{"compound": "ordered Rb0.5K0.5Br0.5I0.5(110)", "space_group": "P4/mmm", "system": "10.4 Å film", "method": "DFT (LDA)", "electron affinity χ [eV]": 2.10}
{"compound": "SnAl2MgO6", "space_group": "R3", "method": "hybrid DFT (HSE06)", "hole effective mass mh* harmonically averaged over directions [mₑ]": 1.696}